- orthorhombic BaCu₂Se₂, Br_Se, 4c site at fractional coordinates (0.34, 0.25, 0.46), growth optimized for forming this defect: r2SCAN with HSE06 band edges (remark: further charges may be stable) formation energy with Fermi level in mid gap 1.79 eV
- titanium carbosilicide MAX phase, dilute Hf impurity: r2SCAN (remark: it replaces Ti) heat of solution at saturation 0.39 eV, change of volume 4.3 Å³ per solute atom
- Ba₃As₂P₄O₁₆ [#15], Ge_As: r2SCAN with HSE06 band edges zero phonon line (electron capture at charge 0) 3.99 eV, relaxation energy (electron capture at charge 0) 1.88 eV, mean phonon energy (electron capture at charge 0) 68 meV, lower bound on the Huang Rhys factor (electron capture at charge 0) 27.8, classical barrier to nonradiative capture (electron capture at charge 0) 0.59 eV, emission peak if radiative (electron capture at charge 0) 2.10 eV
- La₃Ga₄Al₇ [#12], Vac_Al⁰, 4i site at (0.33, 0, 0.97), Al-rich conditions: r2SCAN defect formation energy 0.56 eV
- LiTl(IO₃)₄ [#2]: r2SCAN+rVV10 layer ionisation energy 7.24 eV, layer electron affinity 4.28 eV, layer thickness between outermost nuclei 7.01 Å, layer spacing in the crystal 8.59 Å, shortest contact between layers 2.63 Å
- Mg₂(BO₃)F [#62], Si_B: HSE06 transition level above valence band (+1/0) 3.55 eV, transition level below conduction band (+1/0) 2.99 eV, transition level above valence band (0/-1) 3.93 eV, transition level below conduction band (0/-1) 2.61 eV
- CuGa(S₁₋ₓSeₓ)₂ (x = 0.896) [#122], random solid solution: r2SCAN mixing energy 2.6 meV/atom, interaction parameter 0.056 eV per shared site, density 5.45 g/cm³, volume above Vegard's law 0.0 %
- Na₂LiBe₂F₇ [#113], (100) surface plane, outermost layer F, subsurface Na, from the bulk band edges: HSE06 ionization energy 10.83 eV